{"formula": "V_O + 2 H near the amorphous SiO₂/amorphous InGaZnO₄ interface, model 2", "case": "1.3 Å deep in a-InGaZnO₄, measured from interface 2", "xc": "HISS", "remark": "one site in one model; a lower structure may be missing; not checked against measurements", "binding energy (positive if bound) relative to 2 free H atoms (charge +2 before and after) [eV]": 5.73}